Calculated properties

the reaction CH2C(O)CHC(CH)O* + O* → CH2C(O)CHC(C)O* + OH* on Ru(10-11) / harmonic transition-state theory on optB88-vdW//rev-vdW-DF2 (remark: the same calculation in rev-vdW-DF2 missed its lab check on barriers) / log10 of the forward rate constant in s⁻¹ (200 °C, per site at unit coverages) -1.6 / log10 of the forward rate constant in s⁻¹ (300 °C, per site at unit coverages) 0.9 / log10 of the forward rate constant in s⁻¹ (400 °C, per site at unit coverages) 2.8 / log10 of the backward rate constant in s⁻¹ (300 °C, per site at unit coverages) 2.7
TiF$_2$* + H* → TiF* + HF* on TiN(100) (N/Ti termination) / harmonic transition-state theory on RPBE//rev-vdW-DF2 (remark: freeing the products takes more than this barrier; a reactant or product has no intact minimum) / log10 of the forward rate constant in s⁻¹ (200 °C, per site at unit coverages) -11.3 / log10 of the forward rate constant in s⁻¹ (300 °C, per site at unit coverages) -7.0 / log10 of the forward rate constant in s⁻¹ (400 °C, per site at unit coverages) -4.0
reaction Mo(CH3NCH2)(N(CH3)2)3* → Mo(N(CH3)2)3* + CH3NCH2* on Mo(321) / harmonic transition-state theory on optB88-vdW//rev-vdW-DF2 (remark: the same calculation in rev-vdW-DF2 missed its lab check on barriers) / log10 of the forward rate constant in s⁻¹ (200 °C) 8.3 / log10 of the forward rate constant in s⁻¹ (300 °C) 8.9 / log10 of the forward rate constant in s⁻¹ (400 °C) 9.4 / log10 of the backward rate constant in s⁻¹ (300 °C, per site at unit coverages) -5.6
*CH$_2$NC(CH$_3$)NC → *CHNC(CH$_3$)NC + *H over Ir(111) / harmonic transition-state theory on r2SCAN+rVV10//rev-vdW-DF2 (remark: the same calculation in rev-vdW-DF2 missed its lab check on barriers) / log10 of the forward rate constant in s⁻¹ (200 °C) 9.8 / log10 of the forward rate constant in s⁻¹ (300 °C) 10.4 / log10 of the forward rate constant in s⁻¹ (400 °C) 10.8 / log10 of the backward rate constant in s⁻¹ (300 °C, per site at unit coverages) 7.3
the reaction CH3CHNH* → CH3CNH* + H* on Rh(111) / harmonic transition-state theory on RPBE//rev-vdW-DF2 / log10 of the forward rate constant in s⁻¹ (200 °C) 9.8 / log10 of the forward rate constant in s⁻¹ (300 °C) 10.4 / log10 of the forward rate constant in s⁻¹ (400 °C) 10.8 / log10 of the backward rate constant in s⁻¹ (300 °C, per site at unit coverages) 6.2 / log10 of the reaction probability per collision from the gas (300 °C) -3.5
reaction Al(dmap)* → Al* + dmap* on Ni(111), dmap: 1-dimethylamino-2-propoxide / harmonic transition-state theory on r2SCAN+rVV10//rev-vdW-DF2 (remark: the same calculation in rev-vdW-DF2 missed its lab check on barriers; DFT didn't follow the whole path) / log10 of the forward rate constant in s⁻¹ (200 °C) -3.9 / log10 of the forward rate constant in s⁻¹ (300 °C) -1.1 / log10 of the forward rate constant in s⁻¹ (400 °C) 0.8 / log10 of the backward rate constant in s⁻¹ (300 °C, per site at unit coverages) 7.2
the reaction SiHF* → SiH* + F* on Si-terminated NiSi2(111) / harmonic transition-state theory on optB88-vdW//rev-vdW-DF2 (remark: the same calculation in rev-vdW-DF2 missed its lab check on barriers) / log10 of the forward rate constant in s⁻¹ (200 °C) 5.3 / log10 of the forward rate constant in s⁻¹ (300 °C) 6.6 / log10 of the forward rate constant in s⁻¹ (400 °C) 7.5 / log10 of the backward rate constant in s⁻¹ (300 °C, per site at unit coverages) 4.2
reaction Cu(dmap)2* + O* → Cu(CH3N(CH3)CH2C(CH3)O)(dmap)* + OH* on Cu(111), dmap: 1-dimethylamino-2-propoxide / harmonic transition-state theory on rev-vdW-DF2 (remark: this method missed its lab check on barriers) / log10 of the forward rate constant in s⁻¹ (200 °C, per site at unit coverages) 6.2 / log10 of the forward rate constant in s⁻¹ (300 °C, per site at unit coverages) 7.5 / log10 of the forward rate constant in s⁻¹ (400 °C, per site at unit coverages) 8.4 / log10 of the backward rate constant in s⁻¹ (300 °C, per site at unit coverages) 1.8